At the LDA level, ordered Hf0.5Ti0.5N (P-6m2) (remark: doubtful) shows a mean Fermi speed of 4.355 10⁵ m/s. According to GW (G₀W₀@PBEsol), 2H-carborundum (P63mc) has a computed energy gap of 3.14 eV. Experiment gives SiC (P63mc) a band gap of 3.33 eV (2H, indirect, exciton gap). According to PBEsol, Nb3AsP2 (Cm) ((001) plane strained biaxially by +3%) has a first-shell As bond distance (max.) of 2.635 angstrom and an out-of-plane strain normal to (001) of -2.394 %. According to AM05+U, Li3Fe3PdO8 (R-3m) ((0001) plane strained biaxially by +0.8%) has a largest on-site spin moment of 4.274 μ_B.